Simulation summary

Compound  System  Theory  Remark  Li effective coordination number  Average bond length lav of Li [Å]  Hf effective coordination number  Average bond length lav of Hf [Å]  Zr effective coordination number  Average bond length lav of Zr [Å]
polar orthorhombic (Pca21) Hf0.5Zr0.5O2 with Li on 6.25% of the cation sites and compensating vacancies on 4.69% of the O sites  stress-free, one quasi-random Hf15Zr15Li2O61 cell  r2SCAN+rVV10  the polar phase is strongly distorted  4.0  2.028  6.5  2.116  6.5  2.140